DFT results

With transition-state theory on HSE06-D3(BJ)//r²SCAN+rVV10 with a ωB97M-V cluster correction, we obtain for the etch step (*O)SiCl3 + HF(g) → *OH + SiCl3F(g) (HF breaking the last Si-O back bond; once the site has reacted with 1 HCl) on OH-terminated α-quartz SiO2(0001) (geminal silanols, 9.7 OH/nm²) (1.44 nm² cell) (remark: r2SCAN+rVV10 missed its lab check on barriers; a higher saddle may lie on the way) a log10 of the elementary-step rate per free surface site in s⁻¹ from the gas at p = 1 Torr and T = 25 °C of -14.7, a log10 of the elementary-step rate per free surface site in s⁻¹ from the gas at p = 1 Torr and T = 250 °C of -7.5, a log10 of the elementary-step rate per free surface site in s⁻¹ from the gas at p = 1 Torr and T = 600 °C of -3.6, a base-10 logarithm of the first-order rate constant in s⁻¹ for reaction of the adsorbed reactant at 25 °C of -11.4, a base-10 logarithm of the first-order rate constant in s⁻¹ for reaction of the adsorbed reactant at 250 °C of -1.6 and a base-10 logarithm of the first-order rate constant in s⁻¹ for reaction of the adsorbed reactant at 600 °C of 3.6.

With transition-state theory on RPBE//r²SCAN+rVV10, we obtain for the etch step Cl2(g) → Cl (on a further Si and a further Si) + Cl (on a further Si), with the surface's Si-Si parted (the first reaction of Cl2 near the Si-Si back bond of (*Si)SiCl3; once the site has reacted with 2 HCl) on Si(100)-(2×1) slab fully H-capped at the dimers, one H per dimer atom (1.18 nm² cell) (remark: r2SCAN+rVV10 missed its lab check on barriers; a lower path may exist; another bond may react more easily) a log10 of the gas-surface reaction rate per open site in s⁻¹ at 1 Torr and 25 °C, gas phase as the initial state of -14.3, a log10 of the gas-surface reaction rate per open site in s⁻¹ at 1 Torr and 250 °C, gas phase as the initial state of -7.1 and a log10 of the gas-surface reaction rate per open site in s⁻¹ at 1 Torr and 600 °C, gas phase as the initial state of -3.1.

Calculations on the reaction GeH4(g) + Cl* → H* + GeH3Cl(g) (exchange with a surface group; the two bonds swap partners) at a surface Ge atom next to Ge on Si(001)-2x1:Cl (2.36 nm² cell) with transition-state theory on HSE06-D3(BJ)//r²SCAN+rVV10 (remark: not checked against measurements) yield a common logarithm of the barrier-crossing frequency per free site, in s⁻¹, from the gas at 1 Torr and 400 °C of -6.7, a common logarithm of the barrier-crossing frequency per free site, in s⁻¹, from the gas at 1 Torr and 600 °C of -4.4, a common logarithm of the barrier-crossing frequency per free site, in s⁻¹, from the gas at 1 Torr and 800 °C of -3.0 and a common logarithm of the barrier-crossing frequency per free site, in s⁻¹, from the gas at 1 Torr and 1000 °C of -2.0.

Calculations on the reaction N-Ta(NtBu)(NEt2)2* + NH3 → N-Ta(NtBu)(NH2)(NEt2)* + HNEt2 (co-reactant's ligand exchange; following N-H* + Ta(NtBu)(NEt2)3 → N-Ta(NtBu)(NEt2)2* + HNEt2; the grafted Ta is bonded to one NH of the surface) on beta-Si3N4 (0001) surface, 6.0 NH2/nm² + 6.0 NH/nm² (1.50 nm² cell) with transition-state theory on RPBE//r²SCAN+rVV10 (remark: r2SCAN+rVV10 missed its lab check on barriers) yield a common logarithm of the barrier-crossing frequency per free site, in s⁻¹, from the gas at 1 Torr and 100 °C of -12.2, a common logarithm of the barrier-crossing frequency per free site, in s⁻¹, from the gas at 1 Torr and 200 °C of -9.2, a common logarithm of the barrier-crossing frequency per free site, in s⁻¹, from the gas at 1 Torr and 300 °C of -7.2 and a common logarithm of the barrier-crossing frequency per free site, in s⁻¹, from the gas at 1 Torr and 400 °C of -5.8.